formula & functional & remark & result \\
\hline
non-crystalline SiZrSrMgON (23.2 at.% Si, 9.5 at.% Zr, 6.6 at.% Sr, 2.1 at.% Mg, 26.9 at.% O and 31.6 at.% N) & r²SCAN+rVV10 & a learned potential made the glass; this method failed its lab check; its conductivities tend to be low & AF thermal conductivity at 600 K 0.966 W/m-K \\
non-crystalline titanium hafnium lanthanum oxide (Ti$_{0.5}$Hf$_{0.25}$La$_{0.25}$O$_{1.875}$) & r²SCAN+rVV10 & a learned potential made the glass & isochoric specific heat capacity from harmonic phonons at 100 K 0.169 J/(g K); isochoric specific heat capacity from harmonic phonons at 150 K 0.255 J/(g K); isochoric specific heat capacity from harmonic phonons at 200 K 0.322 J/(g K); isochoric specific heat capacity from harmonic phonons at 250 K 0.372 J/(g K); isochoric specific heat capacity from harmonic phonons at 300 K 0.408 J/(g K); isochoric specific heat capacity from harmonic phonons at 400 K 0.454 J/(g K) \\